We ran PBEsol ΔSCF on r2SCAN+rVV10 geometries on a surface W atom (bonded to 10 W, and to O and S of the adsorbate; 0.1 Å above the adsorbate-free surface's top heavy atom) beside reacted SOCl2 (split into S (on W), O (on W) and 2 × Cl (on W)) on bare W(110) (coverage 0.88 per nm²) (remark: its lab check passed, but had no case like this; other products may be lower) and found that its W 4f7/2 BE (vs. EF, one-point calibration to experiment) is 31.65 eV and its W 4f7/2 binding energy shift relative to the substrate peak is 0.26 eV.